Simulation summary

Crystal  Case  Method  Remark  C 1s BE (vs. E_vac of the adsorbate-free surface, one-point calibration to experiment) [eV]
amorphous SiO2 with a surface OH density of 4.1 nm⁻²  C atom (in a molecule with no bond to the surface; bonded to 3 H and C; one of 2 alike) of intact adsorbed SiMe3(NEt2), adsorption density 0.69 nm⁻²  HSE06 ΔSCF on r2SCAN+rVV10 geometries  its lab check passed, but had no case like this; one small patch, and a learned potential made the glass; the surface is metastable, as it has a lower form; at best metastable, as a reacted form is lower  290.74
hydroxylated m-HfO2(-111) with terminal and bridging OH coverages of 2.3 and 2.3 nm⁻²  C atom (bonded to 3 H and C; 1.9 Å above the adsorbate-free surface's top heavy atom) of intact adsorbed ZnEt2, adsorption density 0.76 nm⁻²  PBEsol ΔSCF on r2SCAN+rVV10 geometries  its lab check passed, but had no case like this  289.19